* Sn<sub>4</sub>Sc<sub>4</sub>Ag<sub>5</sub>Li<sub>7</sub>O<sub>20</sub> (C2/m), Pd dopant on an Ag site: r²SCAN+rVV10, against HSE06's band edges defect's donor level, below the conduction-band bottom 2.39 eV, defect's acceptor level, above the valence-band top 1.81 eV, defect's deepest level, from the nearer band edge 1.53 eV, peak energy of the acceptor's emission 1.36 eV, defect's classical barrier to capture 1.05 eV
* Be<sub>2</sub>HgTe<sub>3</sub> (110) (Pmn2<sub>1</sub>): r²SCAN+rVV10 surface energy 0.41 J/m2
* cadmium telluride (P6<sub>4</sub>22): DD-RSH-CAM with spin-orbit coupling calculated band gap 1.02 eV; vs experiment: CdTe (phase not stated): band gap 1.44 eV (298 K, one of two polymorphs)
* Hf<sub>2</sub>ThO<sub>6</sub> (21-1) (P2<sub>1</sub>/c): band alignment (HSE06, as a correction to r²SCAN) barrier for electrons from GaN by HSE06 1.07 eV, barrier for holes from GaN by HSE06 1.49 eV, limiting barrier from GaN by HSE06 at the most stable face 1.07 eV
* Cd2ZnBeTe4 (I-4): DFT (PBEsol) calculated band gap 1.38 eV
* V<sub>2</sub>SiO<sub>5</sub> (Fddd), neutral Si-site vacancy: r²SCAN+U change of the net moment by a vacancy 0.00 μB
* Be<sub>4</sub>Zn<sub>3</sub>O<sub>7</sub> (P6<sub>3</sub>): DD-RSH-CAM with spin-orbit coupling calculated band gap 6.88 eV
* Cu<sub>2</sub>Lu<sub>3</sub>LiS<sub>6</sub> (P31m): an optimally tuned hybrid with spin-orbit coupling calculated band gap 3.28 eV